DFT results

hexagonal niobium monosulfide (NbS) [P6̄m2] by DFT-PBEsol (remark: without LO-TO splitting) -> maximum zone-center phonon frequency (no LO-TO splitting) 375 cm-1
trigonal CsKZrF₆ [P312] by DFT-PBEsol -> calculated lowest direct bandgap 6.979 eV
tetragonal Ti₂AlCu [P4/mmm] by EAM (force field) (remark: doubtful: it relaxed to a cell whose proportions differ from the given one's by over 8%) -> lowest Γ-point phonon frequency excluding acoustic modes (imaginary reported as negative) 152.6 cm-1
monoclinic Ga₂NP [Cm] by DFT-r2SCAN -> density of states N(E) averaged over approximately E_F ± 0.4 eV 0.061 states/eV per atom
tetragonal Hf₂CuRh [P4/mmm] by DFT-HSE06 -> V/N 17.1 Å³ per atom
rhombohedral NaClF₆ [R3̄] by DFT-r2SCAN -> V/N 12.5 Å³ per atom
cubic In₂MnZnF₆ [Fm3̄m], ε_biax = -1% in the (110) plane by DFT-r2SCAN (remark: without LO-TO splitting) -> maximum zone-center phonon frequency (no LO-TO splitting) 479 cm-1
cubic TiMo₂Al [F4̄3m] by MACE-MPA-0 (machine-learned potential) -> incompressibility 180 GPa